IrSn₆Ga₂₃O₄₈ (P1, triclinic); r2SCANh; computed band gap: 1.21 eV
(102) C11b niobium disilicide surface; r²SCAN; electron work function: 4.57 eV; vs experimental value: NbSi2 (P6222): work function 4.18 eV (298 K)
GaBi₅GeSi₅O₂₁ (P1, triclinic); B3LYP; computed minimum vertical gap between the valence and conduction bands: 4.31 eV; calculated density: 6.14 g/cm^3
(111̄) FeMnSi₂ surface (P2₁, monoclinic); r²SCAN; γ_surf: 2.01 J m-2
GaTbBa₂Se₅ (Cmc2₁, orthorhombic), elements: metals; HSE06; ΔE for the lowest-energy site swap of two unlike atoms: 1.37 eV
Ga₁₆La₈O₃₅Se (C2, monoclinic); r2SCANh; computed electronic band gap Eg with SOC included: 3.90 eV; calculated density: 5.91 g/cm^3; signed distance to the hull of all other phases (positive above): 83 meV atom⁻¹
(112) Pt₅ScSi surface (P4/mmm, tetragonal); r²SCAN; γ_surf: 1.89 J m-2
TaLaBa₂O₆ (P2₁/c, monoclinic); HSE06; atomic volume: 16.1 Å³/atom
La15AuO24 (I4/m), (111) surface; r²SCAN; ionization potential (IP): 4.95 eV
CuSi₂N₃ (Cc, monoclinic); r²SCAN; computed minimum vertical gap between the valence and conduction bands: 1.93 eV
(0001) Pd₆Ba₉O₂ surface (R3̄, rhombohedral); PBEsol; electron work function: 2.08 eV
PoO₄Te (C2/c, monoclinic); r2SCAN+rVV10; calculated density: 6.99 g/cm^3; signed distance to the hull of all other phases (positive above): 22 meV atom⁻¹; cohesive energy: 3.85 eV/atom
PtHf₃ (Pm3̄n, cubic); r²SCAN; computed band gap: 0.00 eV
Sn₃Li₂O₇ (P1̄, triclinic); G0W0 with spin-orbit coupling; computed band gap: 4.73 eV
Co₃W₂Si (P6₃/mmc, hexagonal); r²SCAN; r.m.s. velocity on the Fermi surface: 2.13 10⁵ m/s; ωp (E ∥ a): 2.66 eV; ωp,b: 2.66 eV; intraband plasma frequency for c-axis polarisation: 3.32 eV
FeReV₃Sb (Amm2, orthorhombic); r²SCAN; rigidity modulus: 67 GPa; modulus of elasticity: 172 GPa
MoNb₃Na₃O₁₂ (R3̄, rhombohedral), element: Na; r²SCAN; E_bind (least tightly bound Na atom): 5.56 eV; Na extraction potential at the weakest-binding occupied site: 5.56 V; effective volume of the most weakly bound Na atom: -7.3 Å^3; M_tot(cell with one Na atom removed) − M_tot(pristine cell): 1 μB; onset potential for sodium extraction: 5.56 V
Al₃NiFe₂ (P2/m, monoclinic); r²SCAN; compression modulus: 135 GPa
(101̄1) Ga₃Tb surface (P6₃/mmc, hexagonal); r²SCAN; γ_surf: 1.13 J m-2
(101) Bi₂Sr₄O surface (I4mm, tetragonal); r2SCAN+rVV10; γ_surf: 0.78 J m-2
carborundum (P6₃, hexagonal); r²SCAN; ΔEf: -0.26 eV/atom; vs experimental value: SiC (phase not stated): formation enthalpy -65.3 kJ/mol, or -0.338 eV/atom (298 K, marked uncertain)
In2Ga3AlAs6 (P1); r2SCAN+rVV10; signed distance to the hull of all other phases (positive above): 12 meV atom⁻¹
BaTiO3 (P63/mmc); TASK; computed min. direct gap minus Eg (TASK mGGA): 0.00 eV
DyLaO₂Cl₂ (P4mm, tetragonal); r2SCAN+rVV10; atomic volume: 17.9 Å³/atom